Simulation summary

Calculations on RuAsSe in P21/c with CAM-B3LYP yield a calculated smallest direct gap of 4.251 eV.
Calculations on Cu2SrSe2 in #164 with HISS+SOC yield a calculated smallest direct gap of 2.093 eV and a hole mass (harmonic mean over directions) of 0.333 m_e.
With HSE06 hybrid DFT, we obtain for CaSiF6 in #148 a calculated smallest direct gap of 10.20 eV.
Calculations on Zn2MgSSe2 in #71 with DD-RSH-CAM+SOC yield a calculated smallest direct gap of 1.159 eV.
With HSE06 hybrid DFT, we obtain for ordered In0.25Al0.75N in #38 (-1.6% uniaxial strain parallel to [100]) a calculated smallest direct gap of 3.120 eV.
Calculations on RbPbIrH6 in P3m1 with PBEsol+SOC yield a calculated smallest direct gap of 1.965 eV.
Calculations on BaSrCdP2 in Cmc21 with HSE06 hybrid DFT yield a calculated smallest direct gap of 1.586 eV.
With SG4, we obtain for TiLi2Cl6 in #148 a calculated smallest direct gap of 2.260 eV.
With DFT (PBEsol), we obtain for BaAl2Se4 in Cccm a calculated smallest direct gap of 3.124 eV.
Calculations on BaSiF6 in Fm-3m with DSH+SOC yield a calculated smallest direct gap of 14.03 eV.
With HSE06 hybrid DFT, we obtain for half-Heusler RhZrSb (+1% (110) biaxial strain) a calculated smallest direct gap of 2.407 eV.
Calculations on KGeP in #156 with HSE06 hybrid DFT yield a calculated smallest direct gap of 1.438 eV.
With HSE06 hybrid DFT, we obtain for ordered Sc0.5Ga0.25Al0.25N in #123 (+1.2% (001) biaxial strain) a calculated smallest direct gap of 1.983 eV, an energy relative to the unstrained cell of 3.706 meV/atom and a mean in-plane stress, positive in tension of 4.847 GPa.
Calculations on GaSc2N3 in #10 (cell parameters taken from Sc2AlN3) with HSE06 hybrid DFT yield a calculated smallest direct gap of 1.667 eV.
With HSE06 hybrid DFT, we obtain for Zn2MgSeTe2 in #156 (under uniaxial strain of +3.6% in the [0001] direction, other dimensions fixed) a calculated smallest direct gap of 1.376 eV.
Calculations on Zn5S3SeTe in R3m with HSE06 hybrid DFT yield a calculated smallest direct gap of 1.231 eV.
Calculations on Ag2ZnPbS4 in I-4 (-1.5% biaxial strain in the (001) plane, other dimensions held) with r2SCAN+rVV10 (remark: doubtful: the gap is so narrow that the bands may be crossed or inverted) yield a calculated smallest direct gap of 0.043 eV.
With HSE06 hybrid DFT, we obtain for CdRb2Cs2P2 in #166 (cell parameters taken from Cs2K2CdP2) a calculated smallest direct gap of 1.646 eV.
With HSE06+D3, we obtain for Al2Mg2S3Te2 in #164 (-1.6% (0001) biaxial strain) a calculated smallest direct gap of 3.748 eV, an energy relative to the unstrained cell of 4.729 meV/atom and a mean in-plane stress, positive in tension of -1.991 GPa.
Calculations on SnCd3Te4 in #121 (cell parameters taken from Zn3SnTe4) with DFT (PBEsol) yield a calculated smallest direct gap of 1.112 eV.
With HSE06 hybrid DFT, we obtain for ordered In0.2Ga0.4Al0.4P in #44 (cell parameters taken from InGa2Al2As5) a calculated smallest direct gap of 2.003 eV.
Calculations on ordered Cd0.25Hg0.25Zn0.5Se in #111 (cell parameters taken from CdHgZn2S4) with HSE06 hybrid DFT yield a calculated smallest direct gap of 1.675 eV.
Calculations on Sn2HfSiO8 in Imm2 with GW (G₀W₀@r2SCAN) yield a calculated smallest direct gap of 4.199 eV.
With AM05, we obtain for rock-salt GaN (-2% uniaxial strain parallel to [001]) a calculated smallest direct gap of 2.824 eV. As measured, unstrained GaN (2H, P63mc) has a band gap of 3.44 eV (direct).